Computed values

| Compound | Symmetry | System | Method | Remark | Result |
|---|---|---|---|---|---|
| cadmium cyanamide (CdCN2) | I-42d, #122 | - | r²SCAN | without LO-TO splitting | highest optical phonon frequency at Γ 2076 cm^-1 |
| AlBN2 | Pmn2_1, #31 | (001) biaxial strain, ε_∥ = -1.5%, ε_⊥ = 0 | r²SCAN | - | energy difference ΔE with respect to the unstrained lattice 8.778 meV atom⁻¹; ⟨σ_∥⟩ (tension positive) -11.48 GPa |
| MgPt2In | Cmcm, #63 | - | mBEEF | doubtful: it includes the strain energy of another functional's geometry | ΔE_f -0.75 eV per atom |
| Mg4SiGeO8 | P3m1, #156 | - | r2SCAN+D3(BJ) | - | static k value 7.5 |
| Fe8Co2InSn | I4/mmm, #139 | - | PET-OMat-S (machine-learned potential) | - | bulk modulus 96 GPa |
| AuAt | F-43m, #216 | - | HSE | without LO-TO splitting | highest optical phonon frequency at Γ 55 cm^-1 |
| ZrMoV4 | F-43m, #216 | - | GGA-PBEsol | - | electronic DOS in a window of about ±0.2 eV centered on the Fermi energy 1.442 states/eV per atom; Hill shear modulus 27.07 GPa; Young's modulus (Voigt–Reuss–Hill average) 77.52 GPa; elastic constant C11 213.9 GPa; elastic constant C12 176.4 GPa; elastic constant C44 34.61 GPa |
| Li5CuO4 | C2/m, #12 | - | MACE-MPA-0 (machine-learned potential) | - | Hill shear modulus 42.03 GPa; Young's modulus (Voigt–Reuss–Hill average) 107.2 GPa; VRH Poisson's ratio 0.275; longitudinal sound speed in the polycrystalline material 7.104 km/s; polycrystalline shear wave velocity 3.956 km/s; Θ_D (elastic) 608.1 K |
| CsLiMgTe2 | I-4m2, #119 | - | GGA-PBEsol | - | ΔE_f -1.07 eV per atom |
| Ti3Ru2Ga | P4/mmm | on the lattice of Ti3Fe2Ga | HSE | without LO-TO splitting | highest optical phonon frequency at Γ 364 cm^-1 |
| MgTi2Pd3 | P4/mmm, #123 | lattice parameters set to MgSc2Pd3 values | r²SCAN | doubtful | intraband plasma frequency ω_p (isotropic average) 4.550 eV; intraband plasma frequency ω_p (E ∥ ab) 4.630 eV; ħω_p,c 4.386 eV; ⟨ρλ⟩ (orientational average) 10.45 10⁻¹⁶ Ω m²; (ρλ)_ab 10.01 10⁻¹⁶ Ω m²; ρ_0 × λ (∥ c) 11.44 10⁻¹⁶ Ω m² |
| MgAl2Se4 | I-42m, #121 | +3% biaxial strain parallel to (001) | DFT-LDA | - | energy difference ΔE with respect to the unstrained lattice 10.11 meV atom⁻¹; ⟨σ_∥⟩ (tension positive) 2.205 GPa |
| AsSeCl | C2/m, #12 | at 4 GPa | rVV10 | - | lowest ω_opt(Γ) (< 0 if imaginary) 69.72 cm^-1 |
| VMnAs | P4/nmm | - | PET-OMat-S (machine-learned potential) | - | ΔE_f -0.28 eV per atom |
| CoPtCu | Imm2, #44 | - | GGA-PBEsol | - | lowest ω_opt(Γ) (< 0 if imaginary) 145.2 cm^-1 |
| YMnSi | P4/nmm, #129 | - | r²SCAN | without LO-TO splitting | highest optical phonon frequency at Γ 352 cm^-1 |
| RuRh3Al4 | P4/mmm, #123 | - | HSE | - | volume per atom 13.1 Å³/atom |
| VMoN | P4/nmm, #129 | lattice parameters set to NbMoN values | AM05 | - | electronic DOS in a window of about ±0.2 eV centered on the Fermi energy 0.683 states/eV per atom |
| Cd2HgSe2S | Cm, #8 | - | vdW-DF-C09 | - | conduction-band effective mass 0.04 m0 |
| InAl2As2Sb | P3m1, #156 | - | PBEsol0 | - | computed smallest direct gap 1.576 eV |
| WSi | P4/nmm, #129 | - | sX-LDA | - | computed bandgap energy 0.00 eV |
| LiRh2Si | Fm-3m | - | r²SCAN | - | volume per atom 11.8 Å³/atom |
| Ni2AuIn | P4/mmm, #123 | - | rev-vdW-DF2 | - | lowest ω_opt(Γ) (< 0 if imaginary) 95.47 cm^-1 |
| SnPbSi | P3m1, #156 | - | SevenNet-l3i5 (machine-learned potential) | doubtful: it relaxed to a cell whose proportions differ from the given one's by over 8% | lowest ω_opt(Γ) (< 0 if imaginary) 22.70 cm^-1 |
| Sr2Sc2O5 | C2/m, #12 | - | PET-OMat-S (machine-learned potential) | - | Hill shear modulus 51.33 GPa; Young's modulus (Voigt–Reuss–Hill average) 134.3 GPa; VRH Poisson's ratio 0.308; longitudinal sound speed in the polycrystalline material 6.466 km/s; polycrystalline shear wave velocity 3.405 km/s; Θ_D (elastic) 466.1 K |
| Zr2VAl3 | R-3m, #166 | - | HSE | - | lowest ω_opt(Γ) (< 0 if imaginary) 137.8 cm^-1 |
| HfZrSe2Te2 | Cm | +1.5% biaxial strain in the (100) plane | r2SCAN+D3(BJ) | - | volume per atom 28.8 Å³/atom |
| Y6InBiCO | F-43m, #216 | - | DFT-LDA | - | volume per atom 21.3 Å³/atom |
| Nb2PtAl3 | P3m1, #156 | - | r²SCAN | - | volume per atom 16.5 Å³/atom |
| TaMoIr2 | I-4m2, #119 | - | WC | - | electronic DOS in a window of about ±0.2 eV centered on the Fermi energy 0.883 states/eV per atom; Fermi velocity averaged over the Fermi surface 4.074 10⁵ m/s |
| MgLa2Y | P4mm | -0.8% biaxial strain in the (001) plane | HSE | - | volume per atom 33.4 Å³/atom |
| In3P2Sb | P-4m2, #115 | - | GGA-PBEsol | - | lowest ω_opt(Γ) (< 0 if imaginary) 29.10 cm^-1 |